DFT results

crystal, system, theory, remark, result
gas-phase oxidative addition Ir(acac)(CO) + N2H4 → Ir(acac)(NH2)2(CO), acac: acetylacetonate, ωB97X-D3(BJ), -, internuclear distance R(N–N) of the broken bond in the product structure 3.46 Å; residual Mayer bond order of the cleaved N-N bond in the product 0.07; Ir-N distance (shorter new bond in the product) 1.91 Å; Ir-N Mayer bond order (shorter new bond in the product) 1.20; Ir-N distance (longer new bond in the product) 2.01 Å; Ir-N Mayer bond order (longer new bond in the product) 0.93
TS of the oxidative addition Ru(CO)3(g) + N2H4(g) → Ru(NH2)2(CO)3(g), singlet pathway, ωB97X-D3(BJ), spin-contaminated, N–N distance of the bond being broken 1.89 Å; Mayer bond order of the breaking N-N bond 0.57; Ru-N distance (shorter forming bond) 2.03 Å; Ru-N Mayer bond order (shorter forming bond) 0.56; Ru-N distance (longer forming bond) 2.19 Å; Ru-N Mayer bond order (longer forming bond) 0.51